First-principles data

Compound	Case	Theory	Remark	Result
dissociation step *Ti(C₆H₆)(NH₂) → *Ti(NH₂) + *C₆H₆ on the (100) facet of TiN terminated by both N and Ti	-	r2SCAN+rVV10//rev-vdW-DF2	the same calculation in rev-vdW-DF2 missed its lab check	activation energy from the adsorbed reactant 1.80 eV
CH₃N(ads) → CH₃(ads) + N(ads) on Si-terminated PtSi(011) (axes b < a < c)	-	r2SCAN+rVV10//rev-vdW-DF2	the same calculation in rev-vdW-DF2 missed its lab check; the surface itself rearranges	activation energy from the adsorbed reactant 2.44 eV
SiH₂F₂* → SiHF₂* + H* on Ir(211)	-	r2SCAN+rVV10//rev-vdW-DF2	the same calculation in rev-vdW-DF2 missed its lab check; it probably has a faster way to split; the saddle is mainly another motion than the bond's breaking	activation energy from the adsorbed reactant 0.06 eV; ETS relative to the gas-phase reactant -0.39 eV
the reaction CO* → C* + O* on Mo(110) precovered with 8.9 C per nm²	1.12 nm² cell	r2SCAN+rVV10//rev-vdW-DF2	the same calculation in rev-vdW-DF2 missed its lab check on clean surfaces' barriers; the surface itself rearranges; the layer rearranges into a higher form than its reference, and a lower one may exist; the layer has a lower arrangement that the search missed; may include a further rebuilding of the surface	activation energy from the adsorbed reactant 0.80 eV; Ea of the reverse step, with the products adsorbed apart as the reference 2.58 eV
the reaction Al(N(CH3)2)Cl2* → Al(N(CH3)2)Cl* + Cl* on Al-terminated Al3Ta(110)	-	RPBE//rev-vdW-DF2	-	activation energy from the adsorbed reactant 0.43 eV; ETS relative to the gas-phase reactant -1.09 eV
the reaction CH2NH2* → CH2* + NH2* on Al-terminated θ-CuAl2(001)	-	rev-vdW-DF2	this method missed its lab check	activation energy from the adsorbed reactant 1.26 eV
the reaction Al(acac)(CH3)2* → Al(acac)(CH3)* + CH3* on Al/Ir-terminated IrAl(110)	acac: acetylacetonate	optB88-vdW//rev-vdW-DF2	the same calculation in rev-vdW-DF2 missed its lab check; a bond is so stretched that an adsorbate may be little more than its pieces	activation energy from the adsorbed reactant 0.29 eV
IrSi(011) surface reaction SiHOC(CH₃)(CHC(CH₃)(O)) → SiOC(CH₃)(CHC(CH₃)(O)) + H (all species adsorbed, Si termination, axes b < a < c)	-	optB88-vdW//rev-vdW-DF2	the same calculation in rev-vdW-DF2 missed its lab check	activation energy from the adsorbed reactant 0.83 eV
the reaction cyclo[CH(SiCl)CHCHCHCH]* → cyclo[CH(Si)CHCHCHCH]* + Cl* on Si-terminated hexagonal MoSi2(10-11)	-	r2SCAN+rVV10//rev-vdW-DF2	the same calculation in rev-vdW-DF2 missed its lab check	activation energy from the adsorbed reactant 0.36 eV
reaction Ta(N(CH3)2)(NH2)* → Ta(HN(CH3)2)(NH)* on N-terminated ε-TaN(10-11)	-	optB88-vdW//rev-vdW-DF2	the same calculation in rev-vdW-DF2 missed its lab check	activation energy from the adsorbed reactant 1.70 eV
surface reaction SiN(CH₃)₂_ads → N(CH₃)₂_ads + Si_ads on NiSi(111) terminated by both Ni and Si atoms	-	RPBE//rev-vdW-DF2	-	activation energy from the adsorbed reactant 0.34 eV
decomposition of surface-bound cyclo[C(C(C)(CH₃))CHCHC(CH)CHCH] to adsorbed cyclo[C(C(C)(CH₃))CHCHC(C)CHCH] and adsorbed H over Ru(101̄1)	-	RPBE//rev-vdW-DF2	-	activation energy from the adsorbed reactant 0.68 eV